Simulation summary

formula & system & method & remark & binding energy (positive if bound) relative to 2 separate atoms of interstitial H 0.4 Å into the monolayer WS2 (Fermi level at the VBM of monolayer WS2) [eV] & binding energy (positive if bound) relative to 2 separate atoms of interstitial H 0.4 Å into the monolayer WS2 (Fermi level at mid-gap of monolayer WS2) [eV] \\
\hline
an S vacancy with added 2 H near the interface of amorphous HfO2 on monolayer WS2 & 1.5 Å into the monolayer WS2 from interface 1 & HSE06+D3(BJ) & one site in one model; the passivant doesn't stay bonded at the defect; its depth differs with its charge; not checked against measurements & -0.25 & -0.25 \\